First-principles data

According to r2SCAN+U, CsO$_{14}$Os$_{3}$W$_{2}$ (R$\bar{3}$m, #166) has an E$_{f}$ of -1.6 eV per atom.
According to r2SCAN, Cr$_{3}$FeO$_{8}$ (Cmmm, #65) has an E$_{f}$ of -2.0 eV per atom.